First-principles data

r2SCAN ΔSCF on HSE06 geometries predicts that an O atom (bonded to 2 Si at 1.60 Å with an angle of 153°; 2.3 Å from the defect's centre; 1.9 Å into the amorphous SiO2 from the SiO2/HfO2 interface nearest the channel's lower face) at interstitial H (charge -1; 0.6 Å into the amorphous SiO2 from the SiO2/HfO2 interface nearest the channel's lower face) in a stack of HfO2/SiO2 (IL)/Si(110) (remark: atoms' shifts narrowly missed their lab check; one small model of the interface) has an O 1s core-level shift relative to the mean binding energy inside the defect-free amorphous SiO2 on the channel's upper face of -0.58 eV. HSE06 on r2SCAN+rVV10 geometries predicts that wz-ZnO with a cation-site Cd concentration of 8.33% ((0001) growth plane, +2% biaxial strain, disorder represented by a single quasi-random Zn44Cd4O48 supercell) (remark: this method missed its lab check) has a computed bandgap (counting any defect levels) of 2.37 eV. TASK on r2SCAN+rVV10 geometries gives a shorted MFM stack of RuAl(110)/o-Hf0.5Zr0.5O2(001) (Pca21)/RuAl(110) (8 cation planes thick, ordered alloy, CsCl-type RuAl strained to fit the film, abrupt single-domain model, polarization counted from cubic fluorite, with 1/2 O removed and 1/2 N added for each outermost cation at its top interface, at the top electrode) (remark: the same calculation in r2SCAN+rVV10 missed its lab check; includes any change in the interface's bonding) a change in the interfacial barrier EC − EF on ferroelectric switching (P away from minus toward the electrode) of -0.04 eV. r2SCAN+rVV10 gives the reaction O-TaCl3(OH)* + H2O → O-TaCl2(OH)2* + HCl (co-reactant's ligand exchange; following O-H* + TaCl5 → O-TaCl4* + HCl and then O-TaCl4* + H2O → O-TaCl3(OH)* + HCl; the grafted Ta is bonded to one O and one OH of the surface) on α-cristobalite SiO2(101) surface with 4.9 single silanol groups/nm² (calculated in a cell of 1.63 square nanometers) (remark: not checked against measurements; includes a rearrangement of the surface) an energy change on reactant adsorption (adsorbed minus separated) of -1.08 eV. r2SCAN meta-GGA predicts that a cobalt dopant on an indium site in indium monoarsenide (charge state -1, 3 unpaired electrons) (remark: the host's gap nearly or wholly closes in this functional) has a force constant k of the Co–As stretch (4 nearest As atoms) of 4.4 eV/Å². r2SCAN meta-GGA gives monoclinic (P21/c) Hf0.5Zr0.5O2 with Sc on 3.12% of cation sites and H on 1.56% of anion sites (σ = 0, single SQS configuration, Zr16Hf15ScO63H) (remark: not checked against measurements) an E − E_Pca2_1 of -57.5 meV per formula unit. r2SCAN meta-GGA predicts that the 12 non-hydroxyl O atoms (those within 4 Å of the defect) at interstitial H (charge +1; as a hydroxyl; nearest metals Ga at 2.3 Å, Ga at 2.4 Å, Zn at 2.5 Å, Zn at 2.9 Å and Ga at 3.1 Å) in amorphous InGaZnO_x (In/Ga/Zn molar ratio 1/3/2) (remark: not checked against measurements; a learned potential made the glass; includes a lasting rearrangement of the glass; without the cell's charged background, about 0.2 eV higher per unit of positive charge) has a mean initial-state O 1s core-level shift (CLS) in binding energy vs. the same atoms without the defect of 0.07 eV. PBE0-D3(BJ) on r2SCAN+rVV10 geometries gives the reaction Ge-S + HCl → Ge-Cl + H-S of one molecule with one Ge-S bond in amorphous-phase GeS2 (for one representative 2.22 Å Ge–S bond, attacked Ge coordinated by 4 S, leaving S by 2 Ge, Ge–S–Ge angle 106°) (remark: not checked against measurements; a learned potential made the glass) an energy of the pre-reaction complex relative to the gas-phase molecule and the bare glass of -0.39 eV. ωB97M-V/SMD//B3LYP-D4 with no outer waters gives the aqueous equilibrium [WO3(OH)]⁻ + C9H7NO ⇌ [WO2(C9H6NO)(OH)2]⁻ (ligand, in any protonation state: 8-hydroxyquinolinate) (remark: not checked against measurements, and ωB97M-V/SMD's mean absolute error on binding constants is 9.3 log units) a log K at 25 °C of 3.1 and a standard Gibbs energy of reaction (ΔrG°) at 25 °C of -17.6 kJ mol⁻¹. r2SCAN+rVV10 predicts that the etch step H2O2(g) → H2O (near the surface, with no covalent bond to it) + O (on the site's own Si and its neighbour Si), with the surface's Si-Si parted (the first reaction of H2O2 near the Si-Si back bond of (*Si)(*SiH)2SiF) on H-Si(110) surface with each top Si atom singly terminated (computational cell spanning 1.25 nm² in the surface plane) (remark: a structure isn't fully relaxed) has a scissile O–O bond length in the transition-state geometry of 1.75 Å and a lower bound on the imaginary frequency of the transition state of 500 cm-1. PBE0-D3(BJ)/SMD//B3LYP-D4 gives the aqueous cleavage of the Si-O bond of Si(OH)3-OSi(NH2)3 (a cluster model of silicon oxynitride) by acid hydrolysis with H3O⁺ (3 further explicit waters, etchant at 1 mol/L, associative path) (remark: this method missed its lab check; the change with temperature is unreliable) a common logarithm of the transition-state theory (TST) rate per bond per second in 1 molar etchant at 80 °C of -2.4 and a common logarithm of the transition-state theory (TST) rate per bond per second in 1 molar etchant at 160 °C of 0.6. PBEsol on r2SCAN geometries gives amorphous Zr2Al2O7 with one added Ir atom (total charge +2, EF halfway between the band edges, sample mean over cells with the metal at each cell's lowest-energy site) (remark: not checked against measurements; a learned potential made the glass) an E_sol (ref. bulk Ir) of 3.58 eV and a solution energy relative to a free Ir atom of -4.80 eV. HISS gives B on Si's site with added H near the interface of nitrided SiO2 on 4H-SiC(11-20) (1.9 Å into the 4H-SiC from interface 1) (remark: one site in one model; not checked against measurements) an E_bind of H (isolated-atom reference, positive = stable against loss of the atom), same charge +1 with and without the atom of 3.73 eV, an E_bind of H (isolated-atom reference, positive = stable against loss of the atom), same charge 0 with and without the atom of 4.10 eV, an E_bind of H (isolated-atom reference, positive = stable against loss of the atom), same charge -1 with and without the atom of 1.08 eV, a H binding energy Eb (vs. free atom, positive = bound, EF at the 4H-SiC VBM) of 3.73 eV, a binding energy with respect to free atomic hydrogen for a mid-gap Fermi level in 4H-SiC (positive means favourable) of 3.34 eV and a H binding energy relative to the gas-phase atom (positive when bound, electron chemical potential at the 4H-SiC CBM) of 1.51 eV. DLPNO-CCSD(T)/CBS//B3LYP-D4 plus ωB97M-V/SMD solvation predicts that the cleavage of the Si–O bond by aqueous HF2⁻ in the SiH2(GeH3)-OH cluster model of SiGe (microsolvated by 3 extra waters, 1 mol/L etchant, associative route) (remark: this method missed its lab check) has a ΔG(separated reactants → reactant complex) at 25 °C of 24.1 kJ mol⁻¹, a Gibbs energy change from the separated reactants to the first intermediate (adduct) at 25 °C of 34.8 kJ mol⁻¹, a G_rel of the 2nd TS (2 H transfers, T = 25 °C, zero at isolated reactants) of 50.3 kJ mol⁻¹, a Gibbs energy ΔG of the 2nd intermediate (addition complex) relative to the infinitely separated reactants at 25 °C of 20.9 kJ mol⁻¹ and a ΔGPC relative to isolated reactants (T = 25 °C) of -5.9 kJ mol⁻¹. LAK with a full core hole on r2SCAN geometries predicts that an O atom (neighbours Zn at 2.03 Å (which has 4 O), Ga at 2.13 Å (5 O), In at 2.23 Å (6 O), In at 2.29 Å (6 O)) in low-density a-InGaZnO4 model with ρ = 5.24 g·cm⁻³ (quenched structure 5, no defects, broadening of 1 eV, energy axis shifted so the ZnO peak matches experiment) (remark: not checked against measurements; a learned potential made the glass) has an O K-edge absorption cross section at the 1st of 2 peaks of 1.13 Mb and an O K-edge XAS intensity at the top of peak 2 of 2 (as a cross section) of 0.80 Mb. r2SCAN meta-GGA predicts that one extra In atom in niobium(III) nitride (#187) (on a Nb site, having kicked out the Nb atom) has a Bader charge on In of 0.67 e, a local magnetic moment on In of 0 μB, a trace of the relaxation volume tensor of 30.8 Å3, a closest In-N contact of 2.12 Å and a closest In-Nb contact of 2.31 Å. HSE06 hybrid DFT gives a manganese dopant on a tantalum site in ferroelectric lithium metatantalate a nearest-neighbour Mn–O distance, charge state -1 of 1.86 Å, a displacement of Mn from the lattice site in charge state -1 of 0.03 Å, a nearest-neighbour Mn–O distance, charge state -2 of 1.91 Å, a displacement of Mn from the lattice site in charge state -2 of 0.04 Å, a nearest-neighbour Mn–O distance, charge state -3 of 2.07 Å and a displacement of Mn from the lattice site in charge state -3 of 0.01 Å. HSE06 hybrid DFT predicts that a magnesium dopant on an aluminum site neighboring a silicon dopant on an aluminum site in alpha-aluminium oxide (charge +1, spin 1/2, about C1 symmetry, nucleus: Al with 6 O at 1.85 to 1.95 Å, 1.94 Å from the atom with the most spin) (remark: the isotropic part lacks core polarization) has a principal ²⁷Al hyperfine coupling of smallest magnitude of -13.0 MHz, an aluminum-27 A-tensor principal value ranked second by magnitude of -15.8 MHz and a ²⁷Al principal hyperfine constant Aii (largest in magnitude) of -15.9 MHz. ωB97M-V/SMD//B3LYP-D4 with no outer waters gives the reaction of [TiO(C2H4NO2)(OH)3(H2O)]²⁻ with C2H5NO2 in water to give [TiO(C2H4NO2)2(OH)2]²⁻ plus 2 H2O (ligand, in any protonation state: glycinate) (remark: not checked against measurements, and ωB97M-V/SMD's mean absolute error on binding constants is 9.3 log units) a log K at 25 °C of 8.6 and a standard Gibbs energy of reaction (ΔrG°) at 25 °C of -49.1 kJ mol⁻¹. r2SCAN meta-GGA gives an O atom (bonded to 1 Ga and 2 Zn; 2.79 Å from the defect) at an O vacancy holding one H (charge -1; as H on metal; the missing O was bonded to 1 Ga and 2 Zn; nearest metals Zn at 1.3 Å, Zn at 2.0 Å, Ga at 2.7 Å, Ga at 3.2 Å and Ga at 3.4 Å) in amorphous Ga-Zn oxide (Ga:Zn = 1:2) (remark: such values missed their lab check; a learned potential made the glass; metals trap two of the electrons, and in HSE06 such forms are almost never as stable as charge +1) a ¹⁷O C_Q of 4.59 MHz and a quadrupole asymmetry parameter η of 0.51. PBEsol ΔSCF on r2SCAN+rVV10 geometries gives an N atom (bonded to 3 C and Al) of intact adsorbed AlH3(NMe3) on bare Rh(111) (coverage 1.01 per nm²) (remark: not checked against measurements; partly dissociated, with a bond stretched by over 18%; the hole is probably overscreened in this small cell) a core-level N 1s binding-energy shift (relative to N bonded to 3 C and Al in gaseous AlH3(NMe3), after adding the adsorbate-free surface's work function) of 0.79 eV. HSE06 on r2SCAN geometries gives an O atom (bonded to 1 In, 2 Ga and 1 Zn; 3.81 Å from the defect) at interstitial H (charge -1; as a hydroxyl; nearest metals Ga at 2.5 Å, In at 2.7 Å, In at 2.8 Å, In at 3.0 Å and Ga at 3.0 Å) in amorphous InGaZnO_x (In/Ga/Zn molar ratio 2/3/1) (remark: such values missed their lab check; a learned potential made the glass; it may ionize in a larger cell; metals trap two of the electrons, and in HSE06 such forms are almost never as stable as charge +1) a ¹⁷O C_Q of -1.84 MHz. ωB97M-V/SMD//B3LYP-D4 predicts that the aqueous cleavage of the Si-B bond of SiF3-BH3⁻ (a cluster model of boron-doped silicon) by water (model with 3 extra explicit waters, reacting associatively in pure water) (remark: this method missed its lab check) has an electronic energy of the product complex relative to the isolated reactants of -80.0 kJ mol⁻¹. HSE06-D3(BJ)//r2SCAN+rVV10 predicts that the reaction Cl* + H* → HCl(g) (recombinative desorption) at two top atoms that face each other across a trough (Al-Cl and As-H) on otherwise clean AlAs(110) (1.36 nm² cell) (remark: r2SCAN+rVV10 missed its lab check on barriers; no saddle was found) has an energy barrier of 1.53 eV. HSE06 hybrid DFT predicts that a ruthenium dopant on a gallium site in CuAu-I ordered In0.5Ga0.5As (μ_tot(q = +1) = 0 μB, μ_tot(q = 0) = 1 μB) (remark: such energies were too low in their lab check) has a vertical photoionization energy for electron emission from charge state 0 of 0.37 eV and a vertical transition energy for radiative hole capture, initial charge state 0 of 0.26 eV. RPBE//rev-vdW-DF2 gives H2O* → OH* + H* on Mo(321) precovered with 6.3 I/nm² (1.11 nm² of surface per periodic cell) (remark: not checked against measurements) an energy change of the surface reaction, each species adsorbed on its own of -0.99 eV. rev-vdW-DF2 gives SiCl4 on the Si-terminated (112) surface of tetragonal MoSi2 bearing 8.1 CO species per nm² (1.24 nm² of surface per periodic cell) (remark: this method missed its lab check on clean surfaces; the surface itself rearranges; the layer rearranges into a lower form than its reference; an adsorbed state may be short-lived; the layer has a lower arrangement that the search missed; may include a further rebuilding of the surface) an adsorption energy E_ads (negative = bound) of -0.49 eV and a coverage-induced change in adsorption energy from the clean surface (positive if weaker) of -0.08 eV. PBEsol on HSE06 geometries gives a manganese dopant on a gallium site neighboring a tin dopant on a gallium site in gallium mononitride (charge 0, spin 5/2, about C1 symmetry, nucleus: Sn with 4 N at 2.00 to 2.05 Å, part of the defect, 3.24 Å from the atom with the most spin) a Voronoi atomic spin population ρ of 0.018 electrons. r2SCAN on r2SCAN+rVV10 geometries gives a surface Ir atom (bonded to 9 Ir, and to Cl of the adsorbate; 0.1 Å above the adsorbate-free surface's top heavy atom; one of 4 alike) beside intact adsorbed SnCl4 on clean Ir(111) (surface concentration Γ = 0.98 nm⁻²) (remark: partly dissociated, with a bond stretched by over 18%; at best metastable, as a reacted form is lower) a ground-state Bader charge of Ir of 0.12 e and a Bader charge of Ir with the core hole (hole charge included) of -0.05 e. transition-state theory on HSE06-D3(BJ)//r2SCAN+rVV10 predicts that the ligand transfer F* + Zn(C2H5)2 → C2H5* + ZnF(C2H5), which hands C2H5 to a top Zr atom (originally bonded to 5 F and 3 O) on fluorinated (-111) surface of monoclinic ZrO2 with 18.0 F atoms per nm² (simulation cell with a 1.33 nm² cross-section parallel to the surface) (remark: r2SCAN+rVV10 missed its lab check on barriers; the products lie above the transition state; the starting site has a lower form; the surface is metastable, as it has a lower form) has a common logarithm of the reaction frequency per free site in s⁻¹ at 150 °C, gas supplied at 1 Torr of -3.4, a common logarithm of the reaction frequency per free site in s⁻¹ at 250 °C, gas supplied at 1 Torr of -2.9, a common logarithm of the reaction frequency per free site in s⁻¹ at 350 °C, gas supplied at 1 Torr of -2.6, a log10 of the first-order rate constant in s⁻¹ for reaction of the adsorbed reactant at 150 °C of 1.9, a log10 of the first-order rate constant in s⁻¹ for reaction of the adsorbed reactant at 250 °C of 3.8 and a log10 of the first-order rate constant in s⁻¹ for reaction of the adsorbed reactant at 350 °C of 5.0. r2SCAN meta-GGA predicts that a technetium dopant on an aluminum site in aluminium nitride (total magnetization (μB): 4 for q = 0, 5 for q = -1, metastable minimum for q = 0) (remark: this method missed its lab check) has a (0/−) acceptor level above the valence band of 3.09 eV and a (0/−) acceptor level below the conduction band of 1.82 eV. RPBE//rev-vdW-DF2 predicts that the reaction CHC* → CH* + C* on Ru/Si-terminated CsCl-type RuSi(110) precovered with 14.4 Si per nm² (0.97 nm² of surface per periodic cell) (remark: not checked against measurements; an adsorbed state may be short-lived; the surface itself rearranges) has an energy change of the surface reaction, each species adsorbed on its own of -0.98 eV.